First-principles data

Formula	Space group	System	measured	Method	Remark	Result
VRu2Zn	P4/mmm	ε_[110] = -1%, uniaxial	-	HSE03	without LO-TO splitting	top zone-centre optical mode 297 cm⁻¹
cubic BaPbO3	Pm-3m	-	a = 4.273 Å (cubic perovskite), density 8.3 g/cm³ (perovskite)	r²SCAN	-	cell parameter a 4.291 Å; mass density 8.248 g/cm3; mean nearest-neighbour (NN) spacing 2.323 Å; mean Pb–neighbor distance (6 nearest neighbors) 2.146 Å
Mo10AlSn	C2/m	-	-	SCAN+rVV10	-	electronic density of states near the Fermi level (within about 0.4 eV) 0.791 states/eV per atom
Ba3Ti2O7	Fmm2	-	-	r2SCAN+D3(BJ)+SOC	-	volume 14.2 Å³/atom
NaAgSeTe2	C2/c	-	-	r²SCAN	-	frequency of the highest optical mode at Γ in the computed cell 186.0 cm⁻¹
Na2LaBiS4	P2/m	-	-	GGA-PBEsol	-	min. optical phonon freq. at Γ (imag. as negative) 54.18 cm⁻¹; mean high-frequency relative permittivity 6.680; n_∞ (orientational average) 2.584
GaAl2Sb3	I-4m2	at 1.5 GPa	-	PBEsol+D3	-	volume 28.2 Å³/atom
LaCeIr2Ga6	Amm2	-1% biaxial strain parallel to (001)	-	MACE-MPA-0 (machine-learned potential)	-	volume 19.7 Å³/atom
SrRhAl4Si2	P4/mmm	-	-	GGA-PBEsol	-	formation energy from the elements -0.55 eV/atom
SrFe2F6	P-31m	-	-	PET-OMat-S (machine-learned potential)	doubtful: it relaxed to a cell whose proportions differ from the given one's by over 8%	incompressibility 62 GPa
Mg2Co3Ga	R-3m	+2% biaxial strain parallel to (0001)	-	r²SCAN	-	cell parameter a 4.994 Å; lattice parameter c 11.97 Å; mass density 5.684 g/cm3; mean nearest-neighbour (NN) spacing 2.604 Å; shortest Ga–neighbor distance in the first coordination shell 2.462 Å; longest Ga–neighbour distance in the first coordination sphere 2.462 Å
CaLaIr	I4mm	-	-	MACE-MPA-0 (machine-learned potential)	-	Voigt–Reuss–Hill shear modulus 15.46 GPa; VRH-averaged elastic modulus E 40.64 GPa; C11 76.72 GPa; C12 34.11 GPa; C13 16.10 GPa; C33 53.42 GPa